First-principles data

Compound & Case & Theory & Remark & Result \\
\hline
Sn on Ga's site with added H near the interface of amorphous Al2O3 on β-Ga2O3(-201) & 2.3 Å into β-Ga$_{2}$O$_{3}$ from interface 1 & r2SCAN meta-GGA & one site in one model; its depth differs with its charge; not checked against measurements & binding energy (positive if bound) relative to a free H atom (Fermi level at the VBM of β-Ga2O3) 4.16 eV; binding energy (positive if bound) relative to a free H atom (Fermi level at mid-gap of β-Ga2O3) 2.65 eV; binding energy (positive if bound) relative to a free H atom (Fermi level at the CBM of β-Ga2O3) 1.14 eV \\
lead adatom on iron (100) & - & RPBE & the same calculation in r2SCAN+rVV10 missed its lab check on metal adatoms & E$_{b}$ of the adatom relative to the free atom (negative = bound) -3.205 eV \\
clean Co(0001) surface & surface Co atom (bonded to H and 9 Co; level with the adsorbate-free surface's top heavy atom; one of 4 alike) beside the adsorbed product of the step SiH3* → SiH2* + H* (earlier: SiH4 dissociates at its bond to H), adsorbed at a surface density of 1.19 × 10¹⁴ per cm² & r²SCAN ΔSCF on r²SCAN+rVV10 geometries & its lab check passed, but had no case like this; the product may have lower forms; about the mean of a spin-split line & binding energy offset of the cobalt 2p3/2 photoemission peak from the substrate's own peak -0.03 eV; initial-state component of the Co 2p3/2 binding energy shift with respect to the substrate line -0.04 eV; final-state (screening) contribution to the Co 2p3/2 binding energy shift from the substrate line 0.01 eV \\
reaction 7/4 TiI4(g) + 4 Si2Cl6(g) → TiSi(s) + 3/4 TiCl4(g) + 7 SiCl3I(g) & - & CCSD(T) with measured sublimation enthalpies and rev-vdW-DF2's formation energy of the solid & - & reaction enthalpy at 298 K -0.17 eV \\